DFT results

When atomic sulfur adsorbed on the (111) surface of platinum [Fm3̄m, no. 225] (hcp-bound S at the A step (2 Pt_edge, 1 Pt_terrace), unreconstructed (557) vicinal with 13.6 Å wide terraces, step coverage 1 S per 8.3 Å) is calculated with GGA-PBEsol, the z − z(unrelaxed step edge) is 1.49 angstrom, the lateral position relative to the bulk-terminated step edge (lower-terrace side positive) is -0.79 angstrom and the nearest S–Pt separation is 2.24 angstrom.

When atomic fluorine adsorbed on the (111) surface of copper [Fm3̄m, no. 225] (surface: unreconstructed (557), step type: A, terrace width: 12.4 Å, step length per F: 7.6 Å, site: hcp hollow at step, coordination: 2 Cu (terrace) + 1 Cu (step foot)) is calculated with GGA-PBEsol, the z − z(unrelaxed step edge) is -0.58 angstrom, the lateral position relative to the bulk-terminated step edge (lower-terrace side positive) is 3.10 angstrom and the nearest F–Cu separation is 2.05 angstrom.

When copper as a solute on the (110) face of molybdenum [Im3̄m, no. 229] (unreconstructed vicinal (5 4 1̄) surface, steps along [11̄1], terrace width 11.5 Å, one Cu per 8.1 Å of step length, Cu substituting for a step-edge Mo atom) is calculated with GGA-PBEsol, the z − z(unrelaxed step edge) is -0.21 angstrom, the lateral position relative to the bulk-terminated step edge (lower-terrace side positive) is -0.14 angstrom and the nearest Cu–Mo separation is 2.52 angstrom.

When the solute Mo on the (0001) surface of Ru [P63/mmc] (unreconstructed, with the A step (close-packed, with a square microfacet), on the vicinal (01-19) surface with terraces 10.5 Å wide on average, between A and B steps in turn, one Mo per 8.1 Å of step, with Mo in place of a step-edge Ru atom) is calculated with GGA-PBEsol, the z − z(unrelaxed step edge) is -0.17 angstrom, the lateral position relative to the bulk-terminated step edge (lower-terrace side positive) is 0.02 angstrom and the nearest Mo–Ru separation is 2.48 angstrom.

When atomic oxygen adsorbed on the (111) surface of nickel [Fm3̄m, no. 225] (hcp-bound O at the A step (2 Ni_edge, 1 Ni_terrace), unreconstructed (557) vicinal with 12.0 Å wide terraces, step coverage 1 O per 7.3 Å) is calculated with GGA-PBEsol, the z − z(unrelaxed step edge) is 1.09 angstrom, the lateral position relative to the bulk-terminated step edge (lower-terrace side positive) is -0.59 angstrom and the nearest O–Ni separation is 1.79 angstrom.